Calculated properties

HSE06 predicts that In₅Ga₂P₇ (I-4m2, No. 119) has an effective mass of electrons of 0.10 mₑ.
PET-OMAD-S (machine-learned potential) predicts that YNiSiN (P4/nmm) (remark: without LO-TO splitting) has a top zone-centre optical mode of 801 cm^-1.
HSE06 predicts that Pd₂GeSb (Pmc2₁, No. 26) has a DOS within ~0.2 eV of EF of 0.353 states/eV per atom.
HSE06 predicts that K₂BeGeCl₆ (R3, No. 146) (remark: without LO-TO splitting) has a top zone-centre optical mode of 729 cm^-1.
PBEsol gives PtHgF6 (R-3) a theoretical band gap of 1.75 eV.
r2SCAN gives BaAu (R-3m, No. 166) (keeping the BaIr lattice) (remark: doubtful) a DOS within ~0.2 eV of EF of 0.740 states/eV per atom, a Fermi velocity averaged over the Fermi surface of 2.619 10⁵ m/s, a free-carrier plasma energy averaged over all directions of 1.765 eV and an unscreened plasma frequency along c of 2.095 eV.
PBEsol predicts that CuAu-type NbIr (-1.5% axial strain in the [100] direction) (remark: without LO-TO splitting) has a top zone-centre optical mode of 213 cm^-1.
PBEsol predicts that HfIrCuIn (F-43m, No. 216) (remark: without LO-TO splitting) has a top zone-centre optical mode of 164 cm^-1.